First-principles data

Crystal; Symmetry; Method; Energy separation to the next band at the valence band maximum [eV]; Smallest splitting between the lowest and next conduction bands near the conduction band minimum [eV]; Minimum energy spacing between the highest and second-highest valence bands near the band edge [eV]; Energy of the lowest opposite-spin conduction state above the conduction band minimum [eV]; Depth of the highest opposite-spin valence state below the valence band maximum [eV]
SbO(AsO4); P212121; r²SCAN+rVV10; 0.00; 1.70; 0.00; 0.00; 0.00